First-principles data

Zn6PAs3 [R-3m] / LDA (remark: doubtful: it includes the strain energy of another functional's geometry) / formation energy 0.1 eV atom⁻¹
InLiO [P4/mmm] / r2SCAN / formation energy -1.3 eV atom⁻¹
ordered Ga<sub>0.5</sub>In<sub>0.5</sub>P [P3m1] / PET-OMAD-S (machine-learned potential) / formation energy -0.3 eV atom⁻¹
scandium lutetium nitride (Sc<sub>3</sub>LuN) [Pm-3m] / PET-OMat-S (machine-learned potential) / formation energy -0.6 eV atom⁻¹
CN<sub>2</sub>Ta<sub>6</sub> [C2/m] / r2SCAN / formation energy -0.9 eV atom⁻¹
InGa2AlSb4 [Cm] / PET-MAD-S 1.6 (machine-learned potential) / formation energy -0.2 eV atom⁻¹
ordered HgS<sub>0.25</sub>Se<sub>0.75</sub> [P3m1] / PET-OMat-S (machine-learned potential) / formation energy -0.2 eV atom⁻¹
gold indium chloride (AuInCl<sub>4</sub>) [C2/m] / PBEsol+D3(BJ) (remark: doubtful: it includes the strain energy of another functional's geometry) / formation energy -0.7 eV atom⁻¹
GePbSe<sub>2</sub> [P4/mmm] / PET-OMat-S (machine-learned potential) / formation energy -0.3 eV atom⁻¹
ordered Si<sub>0.5</sub>Sn<sub>0.5</sub> [R3m] / MACE-MPA-0 (machine-learned potential) / formation energy 0.2 eV atom⁻¹
FeCo2Pd [P2/m] / PBEsol / formation energy 0.1 eV atom⁻¹
ordered SnSe<sub>1.25</sub>S<sub>0.75</sub> [Cm], Cm order with 50% unlike pairs / vdW-DF-C09 (remark: doubtful: it includes the strain energy of another functional's geometry) / formation energy -0.5 eV atom⁻¹
Na4GeO3 [Cc] / r2SCAN / formation energy -1.6 eV atom⁻¹
Bi2Te3-type indium sesquitelluride / PET-OMat-S (machine-learned potential) (remark: doubtful: it includes the strain energy of another functional's geometry) / formation energy -0.2 eV atom⁻¹ [observed: In2Te3 (F-43m): formation enthalpy -191.7 kJ/mol]
Cr4ZnSnC2 [P-6m2] / PBEsol / formation energy 0.0 eV atom⁻¹
hafnium platinum silicide (HfPt<sub>7</sub>Si<sub>8</sub>) [Pm] / SCAN (remark: doubtful: it includes the strain energy of another functional's geometry) / formation energy -0.7 eV atom⁻¹